Simulation summary

EuNbO3(101) (Imma, no. 74), O-terminated, with Nb2O2 beneath by r²SCAN -> E_vac − EF 1.90 eV
Ta2W(001) (I4/mmm, no. 139), Ta-terminated, with W beneath by r²SCAN -> E_vac − EF 3.97 eV
Ti3Ni4P4(001) (Pm, no. 6), Ti-terminated, with P, Ni, Ni, P, Ti and Ti beneath by r²SCAN -> E_vac − EF 3.70 eV
ScAuGe (P63mc), (10-12) surface, ending in half a plane of Au over Ge and 2 Sc by r²SCAN -> E_vac − EF 3.82 eV
NaGe6As6(10-1) (C2/m, no. 12), terminated by As (out of GeAs), with As, Na, Ge, Ge, Ge (out of GeAs) and As beneath by r²SCAN -> E_vac − EF 3.62 eV
Sr3Au2(10-10) (R-3, no. 148), Sr2Au-terminated, with Au beneath by r²SCAN -> E_vac − EF 2.68 eV
Ag3PdF8(10-11) (R-3m, no. 166), F-terminated, with 2 Ag beneath by r²SCAN -> E_vac − EF 6.53 eV
Sr2Ir(110) (Fm-3m, no. 225), Sr2Ir-terminated, with Sr2Ir beneath by r²SCAN -> E_vac − EF 2.83 eV
Mg3Pd4In(001) (I4/mmm, no. 139), terminated by 2 Pd, with 2 Mg beneath by r²SCAN -> E_vac − EF 4.44 eV
MgHf2Zn3(100) (P4/mmm, no. 123), MgHf2-terminated, with 3 Zn beneath by r²SCAN -> E_vac − EF 3.56 eV
Mg3PdAu2Ga3 (P-62m), (10-10) surface, ending in Mg over Au by r²SCAN -> E_vac − EF 4.24 eV
Sc6Ga2O (Fm-3m), (100) surface, ending in Sc4O over Sc2Ga2 by r²SCAN -> E_vac − EF 3.36 eV
BaPtGa2(100) (Cmcm, no. 63), BaPtGa2-terminated, with BaPtGa2 beneath by r²SCAN -> E_vac − EF 3.72 eV
SmPd2Ge2(001) (I4/mmm, no. 139), terminated by half a plane of Sm, with Ge beneath by r²SCAN -> E_vac − EF 2.78 eV
BaSr2Ga4 (Immm), (011) surface, ending in half a plane of Ba over Sr by r²SCAN -> E_vac − EF 1.89 eV
La2Cu2GeSi (P-6m2), (10-10) surface, ending in half a plane of La over CuGe by r²SCAN -> E_vac − EF 1.93 eV